Calculated properties

crystal	symmetry	system	functional	result
MgNiO2 (001)	I4_1/amd, no. 141	top layer MgNiO2, then MgNiO2, from the bulk band edges	HSE06	EA 0.7 eV
ordered Ba0.75Sr0.25O (130)	Cmmm, no. 65	top layer half a layer of BaSr, then O, from the bulk band edges	r²SCAN	valence band maximum below the vacuum level 2.5 eV